Calculated properties

At the r2SCAN level, Ga$_{3}$AgLa (I-4m2) shows an interband contribution to ε$_{2}$ at 3 eV of 16 and an interband contribution to ε$_{2}$ at 5 eV of 7.1. At the r2SCAN level, Pd$_{3}$Li$_{4}$Si (R32) shows an interband contribution to ε$_{2}$ at 3 eV of 8.7 and an interband contribution to ε$_{2}$ at 5 eV of 3.8. According to r2SCAN+rVV10, Ba2Ag3SnBi4 (P-4m2) has an interband contribution to ε$_{2}$ at 0.5 eV of 31, an interband contribution to ε$_{2}$ at 0.75 eV of 16, an interband contribution to ε$_{2}$ at 1 eV of 12, an interband contribution to ε$_{2}$ at 1.25 eV of 14, an interband contribution to ε$_{2}$ at 1.5 eV of 16 and an interband contribution to ε$_{2}$ at 2 eV of 20. According to r2SCAN, ordered Hf$_{0.5}$Ti$_{0.5}$Sb$_{0.5}$As$_{0.5}$ (P-3m1) has an interband contribution to ε$_{2}$ at 3 eV of 15 and an interband contribution to ε$_{2}$ at 5 eV of 9.8. At the r2SCAN level, Sn$_{3}$PdY$_{4}$ (Pmm2) shows an interband contribution to ε$_{2}$ at 3 eV of 11 and an interband contribution to ε$_{2}$ at 5 eV of 8.9. According to r2SCAN, Ca3Zn8In3 (Immm) has an interband contribution to ε$_{2}$ at 3 eV of 9.0 and an interband contribution to ε$_{2}$ at 5 eV of 4.7. According to r2SCAN, BaAg2 (I41/amd) has an interband contribution to ε$_{2}$ at 0.5 eV of 38, an interband contribution to ε$_{2}$ at 0.75 eV of 32, an interband contribution to ε$_{2}$ at 1 eV of 21, an interband contribution to ε$_{2}$ at 1.25 eV of 20, an interband contribution to ε$_{2}$ at 1.5 eV of 22 and an interband contribution to ε$_{2}$ at 2 eV of 13. According to r2SCAN, Ga$_{4}$RhRu$_{2}$La (R-3m) has an interband contribution to ε$_{2}$ at 3 eV of 13 and an interband contribution to ε$_{2}$ at 5 eV of 6.9. According to r2SCAN, Hf2Pt9Ge (P4/mmm) has an interband contribution to ε$_{2}$ at 0.5 eV of 15, an interband contribution to ε$_{2}$ at 0.75 eV of 17, an interband contribution to ε$_{2}$ at 1 eV of 21, an interband contribution to ε$_{2}$ at 1.25 eV of 24, an interband contribution to ε$_{2}$ at 1.5 eV of 36 and an interband contribution to ε$_{2}$ at 2 eV of 34. At the r2SCAN level, CaLaZn4 (Immm) shows an interband contribution to ε$_{2}$ at 0.5 eV of 104, an interband contribution to ε$_{2}$ at 0.75 eV of 74, an interband contribution to ε$_{2}$ at 1 eV of 50, an interband contribution to ε$_{2}$ at 1.25 eV of 27, an interband contribution to ε$_{2}$ at 1.5 eV of 16 and an interband contribution to ε$_{2}$ at 2 eV of 9.8. According to r2SCAN, Ga$_{4}$Pd$_{2}$Sr$_{3}$ (C2/m) has an interband contribution to ε$_{2}$ at 3 eV of 5.4 and an interband contribution to ε$_{2}$ at 5 eV of 3.5. According to r2SCAN, PdCu2Zn4 (I4/mmm) has an interband contribution to ε$_{2}$ at 3 eV of 6.4 and an interband contribution to ε$_{2}$ at 5 eV of 5.8. According to r2SCAN, LaW2B6 (Immm) has an interband contribution to ε$_{2}$ at 0.5 eV of 41, an interband contribution to ε$_{2}$ at 0.75 eV of 41, an interband contribution to ε$_{2}$ at 1 eV of 35, an interband contribution to ε$_{2}$ at 1.25 eV of 35, an interband contribution to ε$_{2}$ at 1.5 eV of 27 and an interband contribution to ε$_{2}$ at 2 eV of 17. At the r2SCAN level, SnY$_{2}$Ge$_{2}$ (P4/mbm) shows an interband contribution to ε$_{2}$ at 0.5 eV of 55, an interband contribution to ε$_{2}$ at 0.75 eV of 33, an interband contribution to ε$_{2}$ at 1 eV of 39, an interband contribution to ε$_{2}$ at 1.25 eV of 38, an interband contribution to ε$_{2}$ at 1.5 eV of 36 and an interband contribution to ε$_{2}$ at 2 eV of 19. At the r2SCAN level, PdNb$_{8}$Si$_{2}$Sb$_{4}$ (I-42m) shows an interband contribution to ε$_{2}$ at 3 eV of 16 and an interband contribution to ε$_{2}$ at 5 eV of 12. At the r2SCAN level, NdCoSi2 (Cmcm) shows an interband contribution to ε$_{2}$ at 3 eV of 13 and an interband contribution to ε$_{2}$ at 5 eV of 11. According to r2SCAN, CoNi2B (Cmcm) has an interband contribution to ε$_{2}$ at 0.5 eV of 60, an interband contribution to ε$_{2}$ at 0.75 eV of 48, an interband contribution to ε$_{2}$ at 1 eV of 44, an interband contribution to ε$_{2}$ at 1.25 eV of 37, an interband contribution to ε$_{2}$ at 1.5 eV of 27 and an interband contribution to ε$_{2}$ at 2 eV of 18. At the r2SCAN level, Ru$_{4}$TaSc$_{3}$ (I4/mmm) shows an interband contribution to ε$_{2}$ at 0.5 eV of 26, an interband contribution to ε$_{2}$ at 0.75 eV of 18, an interband contribution to ε$_{2}$ at 1 eV of 7.0, an interband contribution to ε$_{2}$ at 1.25 eV of 6.2, an interband contribution to ε$_{2}$ at 1.5 eV of 14 and an interband contribution to ε$_{2}$ at 2 eV of 21. According to r2SCAN, In$_{4}$BaGe$_{2}$ (P4$_{2}$/mnm) has an interband contribution to ε$_{2}$ at 0.5 eV of 128, an interband contribution to ε$_{2}$ at 0.75 eV of 81, an interband contribution to ε$_{2}$ at 1 eV of 58, an interband contribution to ε$_{2}$ at 1.25 eV of 50, an interband contribution to ε$_{2}$ at 1.5 eV of 48 and an interband contribution to ε$_{2}$ at 2 eV of 26. According to r2SCAN, SrNi2Rh (R-3m) has an interband contribution to ε$_{2}$ at 3 eV of 10 and an interband contribution to ε$_{2}$ at 5 eV of 4.0. According to r2SCAN, SnPd$_{2}$Ca (P6$_{3}$/mmc) has an interband contribution to ε$_{2}$ at 0.5 eV of 32, an interband contribution to ε$_{2}$ at 0.75 eV of 8.7, an interband contribution to ε$_{2}$ at 1 eV of 6.6, an interband contribution to ε$_{2}$ at 1.25 eV of 7.1, an interband contribution to ε$_{2}$ at 1.5 eV of 5.0 and an interband contribution to ε$_{2}$ at 2 eV of 6.2. At the r2SCAN level, Zn$_{2}$CuSr (R-3m) shows an interband contribution to ε$_{2}$ at 0.5 eV of 36, an interband contribution to ε$_{2}$ at 0.75 eV of 26, an interband contribution to ε$_{2}$ at 1 eV of 18, an interband contribution to ε$_{2}$ at 1.25 eV of 9.0, an interband contribution to ε$_{2}$ at 1.5 eV of 7.7 and an interband contribution to ε$_{2}$ at 2 eV of 7.6. At the r2SCAN level, Fe$_{2}$Mn$_{5}$Cr (I4/mmm) shows an interband contribution to ε$_{2}$ at 0.5 eV of 32, an interband contribution to ε$_{2}$ at 0.75 eV of 25, an interband contribution to ε$_{2}$ at 1 eV of 30, an interband contribution to ε$_{2}$ at 1.25 eV of 36, an interband contribution to ε$_{2}$ at 1.5 eV of 38 and an interband contribution to ε$_{2}$ at 2 eV of 31. At the r2SCAN level, YMg3Pt2 (Pmc21) shows an interband contribution to ε$_{2}$ at 0.5 eV of 72, an interband contribution to ε$_{2}$ at 0.75 eV of 44, an interband contribution to ε$_{2}$ at 1 eV of 36, an interband contribution to ε$_{2}$ at 1.25 eV of 29, an interband contribution to ε$_{2}$ at 1.5 eV of 26 and an interband contribution to ε$_{2}$ at 2 eV of 18. According to r2SCAN, Ni$_{4}$ErP$_{2}$ (P4$_{2}$/mnm) has an interband contribution to ε$_{2}$ at 3 eV of 9.8 and an interband contribution to ε$_{2}$ at 5 eV of 7.7. At the r2SCAN level, As$_{3}$P (Cmcm) shows an interband contribution to ε$_{2}$ at 0.5 eV of 61, an interband contribution to ε$_{2}$ at 0.75 eV of 44, an interband contribution to ε$_{2}$ at 1 eV of 34, an interband contribution to ε$_{2}$ at 1.25 eV of 29, an interband contribution to ε$_{2}$ at 1.5 eV of 26 and an interband contribution to ε$_{2}$ at 2 eV of 22. According to r2SCAN, D019 WCo3 (P63/mmc) has an interband contribution to ε$_{2}$ at 0.5 eV of 39, an interband contribution to ε$_{2}$ at 0.75 eV of 43, an interband contribution to ε$_{2}$ at 1 eV of 56, an interband contribution to ε$_{2}$ at 1.25 eV of 50, an interband contribution to ε$_{2}$ at 1.5 eV of 48 and an interband contribution to ε$_{2}$ at 2 eV of 44. According to r2SCAN, Al$_{4}$RuCo$_{3}$ (P4/mmm) has an interband contribution to ε$_{2}$ at 3 eV of 9.6 and an interband contribution to ε$_{2}$ at 5 eV of 7.5. According to r2SCAN, ZnIr$_{2}$Ti$_{3}$ (P4/mmm) has an interband contribution to ε$_{2}$ at 0.5 eV of 57, an interband contribution to ε$_{2}$ at 0.75 eV of 41, an interband contribution to ε$_{2}$ at 1 eV of 37, an interband contribution to ε$_{2}$ at 1.25 eV of 29, an interband contribution to ε$_{2}$ at 1.5 eV of 23 and an interband contribution to ε$_{2}$ at 2 eV of 19. According to r2SCAN+rVV10, NbTeSe (R3m) has an interband contribution to ε$_{2}$ at 0.5 eV of 0.00, an interband contribution to ε$_{2}$ at 0.75 eV of 1.0, an interband contribution to ε$_{2}$ at 1 eV of 7.7, an interband contribution to ε$_{2}$ at 1.25 eV of 11, an interband contribution to ε$_{2}$ at 1.5 eV of 8.3 and an interband contribution to ε$_{2}$ at 2 eV of 8.0. At the r2SCAN level, CoW (P6$_{3}$/mmc) shows an interband contribution to ε$_{2}$ at 0.5 eV of 96, an interband contribution to ε$_{2}$ at 0.75 eV of 77, an interband contribution to ε$_{2}$ at 1 eV of 57, an interband contribution to ε$_{2}$ at 1.25 eV of 47, an interband contribution to ε$_{2}$ at 1.5 eV of 41 and an interband contribution to ε$_{2}$ at 2 eV of 29. At the r2SCAN level, Fe2Ni3 (C2/m) shows an interband contribution to ε$_{2}$ at 3 eV of 16 and an interband contribution to ε$_{2}$ at 5 eV of 5.2.